DFT results

La3Ta2N5O2 in I4/mmm | HSE06 hybrid DFT (remark: doubtful: it includes the strain energy of another functional's geometry) | E_f -2.04 eV atom⁻¹
rhombohedral LiSc4Ir2 in #166 | MS2 (remark: doubtful: it includes the strain energy of another functional's geometry) | E_f -0.61 eV atom⁻¹
SnSi5N8 in I-4 | DFT (PBEsol) | E_f -0.89 eV atom⁻¹
K2Ga2IBr5 in P1 | r2SCAN meta-GGA (remark: without LO-TO splitting) | maximum zone-center phonon frequency (no LO-TO splitting) 230 cm^-1